First-principles data

formula	space group	case	functional	remark	result
CHF3 adsorbate on a bare m-ZrO2(-111) slab	-	coverage 0.75 per nm², intact	r²SCAN+rVV10	-	surface distortion energy 0.06 eV; adsorbate preparation energy 0.05 eV; interaction energy of adsorbate and substrate frozen in their adsorbed geometries -0.84 eV; nonlocal dispersion component of E_ads -0.23 eV; adsorption ΔZPE 0.02 eV; highest normal-mode wavenumber of the adsorbate in the harmonic approximation 3042 1/cm
missing oxygen atom in amorphous In-Ga-Zn oxide with In, Ga and Zn in the atomic ratio 5:1:3	-	168-atom sample no. 6, Fermi level at the conduction band minimum, against ½O2	HSE06	a learned potential made the glass; not checked against measurements	minimum formation energy among the sites for charge +2 1.27 eV; minimum formation energy among the sites for charge 0 2.51 eV
gas-phase dissociative ionization e⁻ + MeCN → CMe + N⁺ + 2 e⁻	-	parent molecule: acetonitrile	CCSD(T)//ωB97X-D3(BJ)	-	thermodynamic energy threshold E_thr at 0 K 23.63 eV
wurtzite GaN	P63mc	Rh on Ga's site, in its lowest form at each charge	DD-r²SCAN	not checked against measurements	relaxation volume ΔV_rel of the -1 charge state, Fermi energy at the valence band edge 6.5 Å^3; ΔV_rel (q = -1, E_F = E_C) 0.5 Å^3; dΔE_f/dε for (001) in-plane biaxial strain (positive in tension), q = -1, ε_F = 0 at the VBM -98 meV/%; strain sensitivity of the charged-state formation energy at the VBM, q = -1, uniaxial tensile stress along [100], signed per unit tensile strain -33 meV/%
free-standing HfO2 slab (parent phase: polar orthorhombic Pca21, orientation: (101), cation layers: 8)	-	polar axis c, with 3 × (O replaced by NH) on each face per 36 Å² cell	LDA on r²SCAN+rVV10 geometries	not checked against measurements; includes the effect of the field from its faces' net charge; it may have no barrier to the lower form; only metastable	surface excess energy per unit area, averaged over the top and bottom surfaces and referenced to the crystal and free NH3 and H2O at 0 K 3.357 J/m²; energy with respect to the bulk monoclinic (P21/c) phase and isolated NH3 and H2O molecules at 0 K 1001.9 meV per cation; reaction energy ΔE per replacement of O with NH on the pristine film, consuming NH3 and releasing H2O (negative if favourable) 0.872 eV
reaction RuO2F(g) + e⁻ → RuO2⁺(g) + F(g) + 2e⁻	-	-	r²SCAN-D4//ωB97X-D3(BJ)	not checked against measurements	thermodynamic energy threshold E_thr at 0 K 14.25 eV
lone CO2 molecule on a substrate-free, pristine SiO2 sheet with the hexagonal bilayer structure	-	at the transition state for passing through	r²SCAN+rVV10	-	harmonic wavenumber ν̃ of the highest-frequency guest mode (rigid membrane) 2417 1/cm; 2nd highest harmonic wavenumber of the guest with the sheet frozen 1351 1/cm; harmonic wavenumber ν̃ of the 3rd highest guest mode (rigid sheet) 631 1/cm; harmonic wavenumber of guest mode 4 in descending order of frequency (sheet held fixed) 630 1/cm; harmonic wavenumber of guest mode 5 in descending order of frequency (sheet held fixed) 259 1/cm; harmonic wavenumber of guest mode 6 in descending order of frequency (sheet held fixed) 250 1/cm
gaseous Ir(HCOO)(chd)	-	chd: 1,3-cyclohexadiene	ωB97X-D3(BJ)	-	dipole moment μ 1.64 D
amorphous In-Ga-Zn-O (In:Ga:Zn = 4:1:1)	-	O atom (bonded to 3 In and 1 Ga at 2.09 to 2.27 Å), defect-free, quenched sample 2	r²SCAN	such values missed their lab check; a learned potential made the glass	C_Q (e²qQ/h) of ¹⁷O -3.58 MHz; electric-field-gradient (EFG) asymmetry η 0.48
CH2C(C)CH adsorbed on the Ru(0001) surface precovered with 3.9 × 10^14 CN/cm²	-	1.02 nm² cell	rev-vdW-DF2	this method missed its lab check on clean surfaces	ΔE_f [CH4(g)/H2(g) reference] 4.48 eV; change in adsorbate binding energy from the clean surface (positive = weakened, negative = strengthened) 0.56 eV
C15 Os2La	Fd-3m	r2SCAN structure	r²SCAN+SOC + Boltzmann transport with a constant mean free path	the same calculation in r2SCAN missed its lab check	ordinary Hall coefficient R_0 in the weak-field limit at 295 K (negative for electron-like carriers) 1.32 ×10⁻¹⁰ m³/C
clean TiN (100) facet	-	reaction EtOH → C2H5O* + H* (by C-H scission, with the H going to the surface's N; EtOH = ethanol), 1.16 nm² cell	r²SCAN+rVV10	-	partial charge of the reacting Ti atom at the transition state from Bader analysis 1.90 e; partial charge of the reacting N atom at the transition state from Bader analysis -1.73 e; partial charge of the reacting C atom at the transition state from Bader analysis -0.33 e; partial charge of the reacting H atom at the transition state from Bader analysis 0.35 e
gas-phase dissociative ionization e⁻ + SiH2(nPr) → SiH(nPr)⁺ + H + 2 e⁻	-	-	r²SCAN-D4//ωB97X-D3(BJ)	not checked against measurements	thermodynamic energy threshold E_thr at 0 K 10.67 eV
gas-phase reaction GaMe2(tBu) → GaHMe2 + Me2C=CH2	-	-	transition-state theory on PBE0-D3(BJ)	not checked against measurements	log10 of the high-pressure-limit rate constant in s⁻¹ at 200 °C -4.1; log10 of the high-pressure-limit rate constant in s⁻¹ at 300 °C -1.3; log10 of the high-pressure-limit rate constant in s⁻¹ at 400 °C 0.8
elementary step COH* → OH* + C* on Mo3Si(110) with Si termination	-	-	harmonic transition-state theory on r²SCAN+rVV10//rev-vdW-DF2	the same calculation in rev-vdW-DF2 missed its lab check on barriers	lg(k_fwd/s⁻¹) at 200 °C 3.6; lg(k_fwd/s⁻¹) at 300 °C 5.2; lg(k_fwd/s⁻¹) at 400 °C 6.2; base-10 logarithm of the per-site reverse rate constant in s⁻¹ at 300 °C and unit coverages 0.5
Mo at the Σ9 (221)[1-10] symmetric tilt grain boundary in fcc Cu	-	one solute atom per 0.77 nm²	PBEsol	the same calculation in r2SCAN missed its lab check	segregation energy at the most stable site, relative to a substitutional site in bulk Cu (negative = favorable segregation) -0.20 eV
SiH2N(CH3)2 adsorbed on the (111) facet of NiSi2 with Si as the terminating layer	-	-	RPBE//rev-vdW-DF2	the same calculation in rev-vdW-DF2 missed its lab check	formation energy with CH4(g), NH3(g), SiH4(g) and H2(g) as reference species 2.04 eV
pristine anatase TiO2(101)	-	ordered monolayer of the amine C12H27N (R-NH2 → RNH2*, R = dodecyl), 3.45 molecules per nm², 2 per cell	rev-vdW-DF2	this kind of calculation missed its lab check; such changes were mostly too negative	work function change upon coating (vacuum level shift, no band bending) -2.26 eV
In dangling-bond defect (two In–P back bonds, one In–O) in the interfacial region of Al2O3 on In-terminated InP(001)	-	0.5 Å into the InP from interface 1, the upper cation-terminated (001) face of InP against Al2O3, total charge 0, reaction: In• + H2 → In-H + H	r²SCAN+rVV10	one path at one site in one model; the released atom ends up bonded, not free; not checked against measurements	ΔE_IS vs. DB⁰ + H2(g) -0.12 eV; energy of the transition state with respect to the neutral dangling bond plus free H2 1.07 eV; ΔE(∞), reactants and products each at infinite separation 1.83 eV
the transition state of the gas-phase protolysis Rh(C2H4)2Cp + HI → Rh(C2H4)2I + CpH	-	singlet path	ωB97X-D3(BJ)	-	interatomic distance R(H-C) of the incipient bond 1.28 Å; Mayer's bond order for the nascent hydrogen-carbon bond 0.53
gas-phase ion-pair formation e⁻ + Rh(MeCp)(C4H6) → Rh(MeCp)⁻ + 1,3-C4H6⁺ + e⁻	-	ligand: butadiene	r²SCAN-D4//ωB97X-D3(BJ)	not checked against measurements; the double hybrid and the other functionals disagree	thermodynamic energy threshold E_thr at 0 K 11.42 eV
gas-phase reaction AlMe2(tBu) → AlHMe2 + Me2C=CH2	-	-	r²SCAN-D4//PBE0-D3(BJ)	the same calculation in ωB97M-V missed its lab check	Δ‡H at 298 K (one step) 106.7 kJ mol⁻¹
clean W(110)	-	ordered monolayer of the thiol C2H6S (R-SH → RS* + ½ H2, R = ethyl), 4.04 molecules per nm², 2 per cell	BEEF-vdW on rev-vdW-DF2 geometries	this kind of calculation missed its lab check; such changes were mostly too negative	WF shift vs. uncoated substrate -1.93 eV
the gas-phase dissociative electron attachment e⁻ + Mo(PMe3)2 → Mo(PMe3)⁻ + PMe3	-	-	r²SCAN-D4//ωB97X-D3(BJ)	not checked against measurements	thermodynamic energy threshold E_thr at 0 K 0.67 eV
gaseous CdF2	-	name: cadmium difluoride	PBE0-D3(BJ)//ωB97X-D3(BJ)	not checked against measurements	AIE 12.79 eV; vertical EA 0.70 eV; electron affinity (adiabatic) 1.37 eV; vertical detachment energy of the anion 2.53 eV
wurtzite GaN with 4.17% B on the cation sublattice	-	(0001) film at -2% biaxial strain, one quasi-random Ga46B2N48 cell	r²SCAN	the same calculation in r2SCAN+rVV10 missed its lab check	ε_∞,⊥ 5.22; high-frequency dielectric constant parallel to the c axis 5.57
low-density a-InGaZnO4 model with ρ = 4.75 g·cm⁻³	-	O atom (bonded to 2 Ga and 1 Zn at 1.81 to 2.04 Å), defect-free, quenched sample 4	r²SCAN with semicore states	such values missed their lab check; a learned potential made the glass; the sign means little, as η is near 1	C_Q (e²qQ/h) of ¹⁷O -3.33 MHz
NiSi	Pnma	free-standing 0.84 nm thick (001) film, 12 atomic layers, both faces Si-terminated and cut 0.59 Å above the next Ni layer, 300 K, current along [010]	r²SCAN	not checked against measurements; a slightly lower magnetic state may exist	G_ball/W (ΔE_F = -0.2 eV) 6.18 G₀/nm; G_ball/W (ΔE_F = -0.1 eV) 6.41 G₀/nm; G_ball/W (ΔE_F = +0.1 eV) 7.33 G₀/nm; G_ball/W (ΔE_F = +0.2 eV) 6.77 G₀/nm
reaction BF(OH2)(g) → B(OH2)(g) + F(g)	-	-	CCSD(T)//ωB97X-D3(BJ)	not checked against measurements; the neutral has a lower form	bond dissociation energy at 0 K 7.65 eV
organosilicate glass (SiCOH) with two methyl groups to three Si (modelled as Si27C18O45H54)	-	reaction Si-O + CH3OH → Si-OCH3 + H-O of one molecule with one Si-O bond, at one 1.62 Å bond picked as typical, with the attacked Si bonded to 3 O and 1 C, and the leaving O to 2 Si at an angle of 150° to the bond, with the molecule beside it, before it reacts	r²SCAN+rVV10	the glass is a bond-switching model	Bader charge on the attacked Si atom 3.15 e; leaving O Bader charge -1.64 e; AIM charge on the oxygen atom from the reactant molecule -1.19 e; net atomic charge of the transferred H from Bader analysis 0.62 e
gas-phase dissociative ionization e⁻ + AlMe2(OiPr) → AlMe2⁺ + OiPr + 2 e⁻	-	-	CCSD(T)//ωB97X-D3(BJ)	not checked against measurements	thermodynamic energy threshold E_thr at 0 K 11.35 eV
the aqueous cleavage of the Si-N bond of Si(NH2)3-NH2 (a cluster model of silicon nitride) by HF2⁻ with NH4⁺	-	3 further explicit waters, etchant at 1 mol/L, its parts already together, associative path	PBE0-D3(BJ)/SMD//B3LYP-D4	this method missed its lab check; the change with temperature is unreliable; ωB97M-V's Si-N barriers are far below those from measured etch rates	base-10 logarithm of the per-bond Eyring rate in s⁻¹ at 80 °C and a pre-associated etchant concentration of 1 mol L⁻¹ 7.6